Simulation summary

r2SCAN molecular dynamics predicts that the recoil ejection of Si2HCl3 from the surface of initially clean asymmetric-dimer Si(100)-p(2×2) with HCl added to a coverage of 6.8 × 10¹⁴ cm⁻² (1.18 nm² cell, 0 K, one simulation of a 23.22 eV kick along the outward normal to the whole Si2HCl3 unit, which is anchored by 2 Si-Si bonds and whose Si sits 3.16 Å below the top atom) has a kinetic energy of the Si2HCl3 along the normal (at 75.73 fs) of 15.60 eV, a kinetic energy of the Si2HCl3 along the normal (at 87.21 fs) of 15.53 eV and a kinetic energy of the Si2HCl3 along the normal (at 101.1 fs) of 12.41 eV.
HSE06 hybrid DFT predicts that a N dopant on an O site adjacent to an Al dopant on a Hf site in polar orthorhombic HfO2 (Pca21, #29) (charge +1, spin 1/2, on the O site with 3 Hf at a mean 2.10 Å, about C1 symmetry, nucleus: Hf with 7 O at 2.09 to 2.29 Å, 3.12 Å from the atom with the most spin) (remark: the electron may be partly the host's own) has a net spin on the atom (in its Voronoi cell) of 0.007 electrons, a net s spin on the atom (in its PAW sphere) of 0.001 electrons, a net p spin on the atom (in its PAW sphere) of 0.001 electrons and a net d spin on the atom (in its PAW sphere) of 0.006 electrons.
optB88-vdW//rev-vdW-DF2 predicts that the reaction Rh(EtCp)(cod)* → Rh(EtCp)* + cod* on Rh(111) precovered with 1.3 (EtCp) per nm² (1.57 nm² cell, cod: 1,5-cyclooctadiene) (remark: the same calculation in rev-vdW-DF2 missed its lab check on clean surfaces' barriers; DFT didn't follow the whole path) has an activation barrier from the adsorbed reactant of 1.40 eV.
r2SCAN+rVV10 predicts that the etch step F2(g) → F (on 1 O) + F (on 1 Ti) (F2 breaking its F-F bond) on bare anatase TiO2(101) slab (simulation box with 1.16 nm² in-plane area) (remark: charges from the smooth valence density) has a Bader charge of the reacting Ti atom at the transition state of 2.29 e and a Bader charge of the reacting O atom at the transition state of -1.00 e.
rev-vdW-DF2 predicts that the band of the O-H stretch of weakly hydrogen-bonded OH bonded to Si (the higher in wavenumber of 2 such; one mode per cell) at the reacting site after the step Mg-O-H* + HfCl4 → Mg-O-HfCl3* + HCl (earlier: MgCp2 binds at O-H and loses Cp as CpH, then H2O replaces the grafted group's Cp with OH, releasing CpH) on Q³ α-cristobalite SiO2(101) surface (4.9 SiOH nm⁻²) (computational cell 1.6 nm² in area) (remark: the product may have lower forms) has a mean length of the stretching bonds of 0.974 Å.
PBEsol ΔSCF on r2SCAN+rVV10 geometries predicts that a surface Al atom (bonded to 3 N, and to N of the adsorbate; 0.1 Å above the adsorbate-free surface's top heavy atom; one of 3 alike) beside reacted W(NtBu)2(NMe2)2 (split into C10H24N3W (on Al and N) and C2H6N (on Al)) on bare AlN (10-10) substrate (adsorbate coverage of 0.59 per nm²) (remark: its lab check passed, but had no case like this; other products may be lower) has a core-level Al 2p3/2 binding-energy shift (relative to the substrate's own line) of 0.11 eV.
r2SCAN meta-GGA predicts that an O atom (neighbours Zn at 1.94 Å (which has 4 O), Zn at 1.97 Å (4 O), Zn at 1.98 Å (4 O), Zn at 2.05 Å (3 O); 2.85 Å from the defect) at an O vacancy (charge 0; the missing O was bonded to 4 Zn; nearest metals Zn at 1.3 Å, Zn at 1.7 Å, Zn at 1.8 Å, Zn at 2.9 Å and Zn at 3.5 Å) in amorphous Ga-Zn oxide (Ga:Zn = 1:5) (remark: such values missed their lab check; a learned potential made the glass) has a quadrupole coupling C_Q of ¹⁷O of 2.10 MHz and a field-gradient asymmetry η of 0.51.
r2SCAN+rVV10 gives one Xe atom in amorphous SiBCN with 8% H (modelled as Si28B24N54C8H10) (at one cell's bottleneck, in a ring of 8 Si, 3 B and 11 N atoms, centred 1.71 Å from the nearest atom of the undisturbed glass, closest contact Xe to H 2.51 Å) (remark: not checked against measurements; the glass is a bond-switching model) a barrier to permeation (highest point of the easiest path through the glass, relative to the free gas) of 3.33 eV and a zero-point correction to the barrier to permeation of 0.02 eV.
r2SCAN meta-GGA predicts that the F interstitial adjacent to the F interstitial in diamond-cubic Ge (at the measured lattice, charge 0, C2h symmetry, atom: the other of the defect's two F, with 2 Ge and 1 F as neighbours) (remark: the cell may be too small) has an on-site force constant (stiffest axis, with all other atoms held) of 7.94 eV/Å², an on-site force constant (middle axis, with all other atoms held) of 7.68 eV/Å² and an on-site force constant (softest axis, with all other atoms held) of 1.02 eV/Å².
DD-PBE0 on HSE06 geometries gives a Sc dopant on a Zr site adjacent to a C dopant on an O site in monoclinic ZrO2 (charge 0, spin 1/2, on the O site with 3 Zr at a mean 2.09 Å, about C1 symmetry, nucleus: Zr with 6 O at 2.04 to 2.34 Å and 1 C at 2.41 Å, 2.41 Å from the atom with the most spin) (remark: this charge is never the stable one; the isotropic part is numerically unsure by about 3 MHz; the isotropic part lacks core polarization) an isotropic ⁹¹Zr hyperfine coupling a of -18.2 MHz.
r2SCAN meta-GGA gives Zn migration by the vacancy mechanism in Ta2C (P-3m1) (on Ta's site, paired with a vacancy of Ta) (remark: not checked against measurements; activation energies built on it missed their lab check) a migration barrier (within the (001) plane) of 3.62 eV, a upper bound on the migration barrier (in all three dimensions) of 5.64 eV and a top of the highest hop in which the guest moves (above the lowest guest-vacancy pair) of 1.55 eV.
r2SCAN meta-GGA gives Ce-doped MgZnO2 (Pmc2₁), 6.25% Ce_Zn, 1.3×10²¹ cm⁻³ (ordered alloy supercell, periodic charge-neutral doping, pristine r2SCAN lattice constants, SOC not included) (remark: not checked against measurements; dopant states pin the Fermi level, so the carrier count is an estimate) a dopant scattering potential for electrons (rms matrix element times cell volume, between states 0.74 Å⁻¹ apart and 1.26 eV from the band edge) of 36 eV Å³.
CCSD(T)//ωB97X-D3(BJ) gives the vapor-phase ligand metathesis of InH(CH3)2 with AlH3 giving InH2(CH3) and AlH2(CH3) (remark: not checked against measurements) a reaction enthalpy at 298 K of -18.1 kJ/mol.
r2SCAN+rVV10 gives the reaction Si-H + HCl → Si-Cl + H2 of one molecule with one Si-H bond in Si-rich a-SiN:H with 13 at.% H (Si52N56H16 model) (at one 1.5 Å bond picked for a low transition state and for a low product, with the attacked Si bonded to 1 H, 2 N and 1 Si, and the leaving H to 1 Si) (remark: not checked against measurements; the glass is a bond-switching model) an energy of the molecule beside the bond before it reacts (relative to the free gas and the empty glass) of -0.38 eV.
optB88-vdW//rev-vdW-DF2 predicts that a layer of adsorbed CH on the Al/Cu-terminated (101) facet of θ-CuAl2 (slab area 1.41 × 10⁻¹⁴ cm² per cell) (remark: not checked against measurements; the surface itself rearranges; may be far too high, as forms that rebuild the surface were set aside) has a mean formation energy per adsorbate (8.5 per nm², against CH4(g) and H2(g)) of 1.51 eV and a mean formation energy per adsorbate (9.2 per nm², against CH4(g) and H2(g)) of 1.53 eV.
harmonic transition-state theory on RPBE//rev-vdW-DF2 predicts that MoBr4* + H* → MoBr3* + HBr* on the Si-terminated (10-11) surface of hexagonal MoSi2 (remark: the surface itself rearranges; only an estimate, as no saddle converged; further bonds break past the saddle) has a log10 of the forward rate constant in s⁻¹ (200 °C, per site at unit coverages) of -0.8, a log10 of the forward rate constant in s⁻¹ (300 °C, per site at unit coverages) of 1.9, a log10 of the forward rate constant in s⁻¹ (400 °C, per site at unit coverages) of 3.8 and a log10 of the backward rate constant in s⁻¹ (300 °C, per site at unit coverages) of 6.8.
HSE06 on r2SCAN geometries predicts that an In atom (bonded to 6 O at 2.13 to 2.43 Å) in amorphous ternary oxide containing indium and gallium in a mole ratio of 2 to 1 (quenched structure 8, no defects) (remark: such values missed their lab check, which had only other elements; a learned potential made the glass) has a quadrupole coupling C_Q of ¹¹⁵In of 259 MHz.
rev-vdW-DF2 gives a bilayer heterojunction with a HfS2 top layer and a polar CuGaP2Se6 bottom layer (√3×√3-on-1×1 heterostructure, rotation angle θ = 30°, misfit strain in the polar layer, which is polarized toward the HfS2 on its Cu-containing side) (remark: not checked against measurements) a valence band maximum relative to the vacuum above of -5.582 eV and a conduction band minimum relative to the vacuum above of -5.345 eV.
r2SCAN meta-GGA predicts that an O atom (bonded to 1 In and 3 Zn; 2.94 Å from the defect) at two interstitial H from a split H2 (charge 0; as one H on metal and a hydroxyl; the metals nearest to either H are Zn at 1.7 Å, Zn at 1.8 Å, Zn at 2.2 Å, In at 2.6 Å and In at 2.8 Å) in amorphous In-Ga-Zn oxide (In:Ga:Zn = 2:1:3) (remark: such values missed their lab check; a learned potential made the glass) has a quadrupole coupling C_Q of ¹⁷O of -1.41 MHz and a field-gradient asymmetry η of 0.68.
HISS gives a Ga-site vacancy adjacent to a Si dopant on an As site in zinc-blende GaAs (spin-polarized, total moment 0 μB at charge state 0 and 1 μB at charge state -1) (remark: it has rearranged away from the named sites; the same atoms are lower as another defect; one charge is never the lowest (negative U); such values missed their lab check) a vertical emission energy if radiative (electron capture at charge 0) of 0.27 eV and a vertical photoionization energy (hole release from charge 0) of 1.45 eV.
G0W0@ωB97X-D3(BJ)//ωB97X-D3(BJ) gives gaseous GeH3(hmds) (name: (bis(trimethylsilyl)amino)germane) (remark: not checked against measurements) a binding energy of occupied level 16 (counted from the highest, with levels of like energy grouped) of 21.9 eV, a binding energy of occupied level 17 (counted from the highest, with levels of like energy grouped) of 22.6 eV, a binding energy of occupied level 18 (counted from the highest, with levels of like energy grouped) of 22.9 eV and a binding energy of occupied level 19 (counted from the highest, with levels of like energy grouped) of 25.1 eV.
binary-encounter-Bethe (BEB) theory on Hartree-Fock orbitals with an ωB97M-V threshold gives gaseous CoCl(CO)2 (name: dicarbonylchlorocobalt) (remark: not checked against measurements) a total electron-impact ionization cross section at 10 eV of 0.0774 Å², a total electron-impact ionization cross section at 12 eV of 0.383 Å² and a total electron-impact ionization cross section at 15 eV of 1.42 Å².
RPBE on r2SCAN geometries predicts that yttrium impurity atoms dissolved in Nb (Im-3m, #229) (remark: the same calculation in r2SCAN missed its lab check on differences between solutes) has an equilibrium activation energy of diffusion by vacancies, from its most stable site of 2.57 eV.
rev-vdW-DF2 predicts that the band of the Ga-O stretch of OH bonded to Ga (the lower in wavenumber of 2 such; one mode per cell) at the reacting site before the step O-H* + O-ZnEt* → (O)2Zn* + C2H6 (earlier: ZnEt2 binds at O-H and loses Et as C2H6) on OH-terminated amorphous InGaZnO4 (6.9 OH nm⁻²) (computational cell 1.2 nm² in area) (remark: such values missed their lab check in r2SCAN+rVV10; one small patch, and a learned potential made the glass) has a harmonic wavenumber of 587 cm-1.
r2SCAN meta-GGA predicts that intermetallic Ni3Sn4 (C2/m, #12) (Ni3Sn4-type structure, axes b < c < a, β = 105°, in shear on (100) along [010], other stresses relaxed) has a lowest phonon frequency (over a small supercell's wavevectors without the translations, negative if imaginary, at 24.5% shear strain) of -0.20 THz.
ωB97M-V/SMD//B3LYP-D4 predicts that the aqueous cleavage of the Si-Si bond of SiH(OSiH3)2-SiH3 (a cluster model of silicon's native oxide) by HF with H3O⁺ (3 further explicit waters, etchant at 1 mol/L, its parts already together, associative path) (remark: this method missed its lab check) has a Gibbs energy of the reactant complex relative to the separated reactants (25 °C) of 37.7 kJ/mol, a Gibbs energy of the first transition state relative to the separated reactants (Si-F forms and 2 H transfers, 25 °C) of 65.6 kJ/mol, a Gibbs energy of the intermediate relative to the separated reactants (adduct, 25 °C) of 61.1 kJ/mol, a Gibbs energy of the second transition state relative to the separated reactants (Si-Si breaks and H transfer, 25 °C) of 116.1 kJ/mol and a Gibbs energy of the product complex relative to the separated reactants (25 °C) of -111.5 kJ/mol.
rev-vdW-DF2 predicts that the elementary step MoO2I2* → MoOI2* + O* on Al-covered Mo(110) with 14.3 preadsorbed Al atoms per nm² (slab area 1.12 × 10⁻¹⁴ cm² per cell) (remark: this method missed its lab check on clean surfaces' barriers) has an energy of the transition state relative to the gas-phase reactant of -3.60 eV and an energy of the transition state less that on the clean surface, both relative to the gas of 2.26 eV.
HSE06+D3(BJ) gives an interstitial O atom close to the interface of amorphous Al2O3 with single-layer MoS2 (2.1 Å into amorphous Al2O3 from interface 1, bonded to 1 Al + 1 O at charge +2 and to 2 Al + 1 H at charge -2) (remark: one site in one model; the glass itself may hold the carrier; includes a wider rearrangement of the stack; not converged with the cell's size; an unsure charge correction; this method missed its lab check) a transition level above valence band of monolayer MoS2 (+2/0) of 0.49 eV, a transition level below conduction band of monolayer MoS2 (+2/0) of 1.63 eV, a transition level above valence band of amorphous Al2O3 (+2/0) of 1.12 eV and a transition level below conduction band of amorphous Al2O3 (+2/0) of 4.31 eV.
ωB97M-V/SMD//B3LYP-D4 gives Si-N bond cleavage in Si(NH2)2F-N(SiH3)2 (silicon nitride cluster model) by HO2⁻ in water, O-O bond of HO2⁻ retained (microsolvated by 3 extra waters, 1 mol/L etchant, associative route) (remark: this method missed its lab check) an electronic energy of the third intermediate relative to the separated reactants (adduct) of -124.2 kJ/mol, an electronic energy of the fourth transition state relative to the separated reactants (H transfer) of -90.3 kJ/mol, an electronic energy of the fourth intermediate relative to the separated reactants (adduct) of -96.7 kJ/mol, an electronic energy of the fifth transition state relative to the separated reactants (Si-N breaks and H transfer) of -40.3 kJ/mol and an electronic energy of the product complex relative to the separated reactants of -101.5 kJ/mol.
PBEsol on HSE06 geometries gives a S dopant on an O site adjacent to a N dopant on an O site in zincite (ZnO) (charge +2, spin 1/2, about C1 symmetry, nucleus: Zn with 3 O at 1.92 to 1.95 Å and 1 S at 2.33 Å, 3.24 Å from the atom with the most spin) a quadrupole coupling eQVzz/h of ⁶⁷Zn of 25.7 MHz and a net spin on the atom (in its Voronoi cell) of 0.008 electrons.
TASK predicts that a Ga vacancy near the interface of amorphous Al2O3 on β-Ga2O3(-201) (2.3 Å on the β-Ga2O3 side of interface 1) (remark: one site in one model; a metastable level in HSE06; includes a wider rearrangement of the stack; the same calculation in HSE06 missed its lab check) has a transition level above valence band of β-Ga2O3 (+1/0) of 1.31 eV.
ωB97M-V/SMD//B3LYP-D4 predicts that Si–Si bond breaking by HF attack on Si(SiH3)(OH)2-SiH3 in water (cluster model for Si) (microsolvated by 4 extra waters, 1 mol/L etchant, associative route) (remark: this method missed its lab check) has a gas-phase electronic part of the Gibbs energy barrier at 25 °C of 33.1 kJ/mol, a continuum solvation part of the Gibbs energy barrier at 25 °C of -29.1 kJ/mol, a zero-point part of the Gibbs energy barrier at 25 °C of 8.8 kJ/mol, a thermal enthalpy part of the Gibbs energy barrier at 25 °C of -1.7 kJ/mol and an entropic (-TΔS) part of the Gibbs energy barrier at 25 °C of 57.2 kJ/mol.